compound & system & method & remark & lattice constant a [Å] & lattice constant c [Å] & mean distance from the doped site to its 4 nearest neighbours [Å] & change in volume per atom [%] \\
\hline
kusachiite (copper bismuth oxide) & Pb replacing Bi ($\mathrm{Pb_{Bi}}$), 1 in 8 & r²SCAN & not the ground state & 8.446 & 5.887 & 2.399 & -0.577 \\